r2SCAN+rVV10 gives the band of the antisymmetric Si-H stretch of SiH2 bonded to Ge and Si (one mode per cell) at the reacting site after the step Si2H6(g) → Si2H5* + H* (at the two atoms of one dimer (bare Si and bare Ge)) on otherwise H-terminated Si(001)-2×1 (2.4 nm² surface cell) (remark: not checked against measurements; this method's intensities are noisy on Si and Ge, and weak ones by twofold or more; the product may have lower forms) an IR intensity per cell with the field normal to the surface of 11 km/mol.